compound  system  theory  remark  In 1s XPS binding energy shift (initial-state approximation) referenced to the mean of all In sites in the defect-free film [eV]  initial-state indium 1s core-electron binding energy minus that of the same atom without the defect [eV]
amorphous InGaZnO4 (cooled at 270 K/ps)  In atom (bonded to 5 O; to 6 O without the defect; 2.73 Å from the defect) at an O vacancy (charge 0; the missing O was bonded to 2 In, 1 Ga and 1 Zn; nearest metals Zn at 1.8 Å, In at 1.9 Å, In at 2.7 Å, Ga at 3.3 Å and Ga at 3.5 Å)  r2SCAN  not checked against measurements; a learned potential made the glass; includes a lasting rearrangement of the glass; with the core hole its sign may differ  0.34  0.00